[DFT (r2SCAN)] CoGa4 (R-3m), (11-23) surface, no spin: specific surface energy = 0.98 J/m^2
[DFT (r2SCAN)] (11-23)-oriented Zr2O surface (P312): specific surface energy = 1.82 J/m^2
[DFT (r2SCAN)] (021)-oriented Ca3Ag2Sn3 surface (Cmcm): specific surface energy = 0.79 J/m^2
[DFT (r2SCAN)] PbCd6O8 (Fm-3m), (311) surface (remark: may be polar): specific surface energy = 1.08 J/m^2